DFT results

Ge3SnSi2N8 (space group Pm) by PW91 (remark: doubtful: it includes the strain energy of another functional's geometry) → enthalpy of formation -0.3 eV/atom